DFT results

compound  space group  system  functional  remark  surface energy [J/m2]
Zn$_3$Ni$_2$La  Amm2  (010) surface plane, no spin  r²SCAN  -  1.1
Mg8Si7PoF48  R-3  (01-15) surface  r²SCAN  may be polar  0.9
ordered SnSe$_{0.5}$S$_{0.5}$  P2$_1$/m  (011) surface plane  r2SCAN+rVV10  -  0.4
NiGe$_2$  Cmce  (311) surface plane, no spin  r²SCAN  -  0.8
HfSr$_2$O$_4$  Pbca  (100) surface plane  r²SCAN  -  1.1
AlGaSe$_3$  Cc  (010) surface plane  r2SCAN+rVV10  -  0.5
Ba$_3$KSiS$_3$  Pban  (100) surface plane  r²SCAN  -  0.4
AlNH$_3$PO$_4$  P3  (10$\bar{1}$1) surface plane  r2SCAN+D4  may be polar  1.0
gamma''-NbNi3  I4/mmm  (001) surface, no spin  r²SCAN  -  2.6
C$_2$H$_6$ON$_2$  P2$_1$/c  (102) surface plane  r2SCAN+rVV10  -  0.2
LiMgPdSn-type AlCoFeTi  -  (210) surface plane, no spin  r²SCAN  -  3.3
Li11Ti24N36  P2/m  (001) surface  r²SCAN  -  0.4
Al$_2$ZnRh  I4/mmm  (001) surface plane  r²SCAN  -  0.9
HfAcPS$_2$  Pnma  (001) surface plane  r2SCAN+rVV10  -  0.9
NaCu2AsS4  I-42m  (001) surface  r2SCAN+rVV10  -  0.5
Sc$_4$Cs$_2$O$_7$  P$\bar{3}$1m  (10$\bar{1}$0) surface plane  r2SCAN+rVV10  -  0.8
SnHfBa$_2$S$_6$  P2$_1$/c  (10$\bar{1}$) surface plane  r2SCAN+rVV10  -  0.5
RuNiSc$_2$  Fm$\bar{3}$m  (111) surface plane  r²SCAN  -  1.9
Hf$_2$Sb  I4/mmm  (112) surface plane  r²SCAN  -  1.3
(CO2)2(SO3)  P21  (101) surface  r2SCAN+rVV10  -  0.1
TiCoNaO$_4$  P2$_1$/m  (001) surface plane, no spin  r²SCAN  -  1.1
Os$_2$ThP$_2$  P4/nmm  (100) surface plane  r²SCAN  -  1.6
KInTe2  I4/mcm  (100) surface  r2SCAN+rVV10  -  0.3
Co$_{16}$Si$_7$BP$_8$  P1  (01$\bar{2}$) surface plane, no spin  r²SCAN  -  2.1
Pt$_4$CsGe$_3$  P4/mmm  (001) surface plane  r2SCAN+rVV10  -  0.5
MgWRuOs  F-43m  (111) surface  r²SCAN  -  3.0
BeMgGeO$_4$  Pnma  (010) surface plane  r²SCAN  -  1.5
BiBO3  P213  (110) surface  r²SCAN  -  0.4
Ba13Au14Sb14  P-3  (10-11) surface  r²SCAN  -  0.6
Ni2Ga3  P-3m1  (02-21) surface, no spin  r²SCAN  -  1.5
Co$_2$Ta$_3$Hf  Fmm2  (131) surface plane, no spin  r²SCAN  -  2.6
AlPd$_2$Ge$_2$  P$\bar{3}$m1  (0001) surface plane  r²SCAN  -  0.2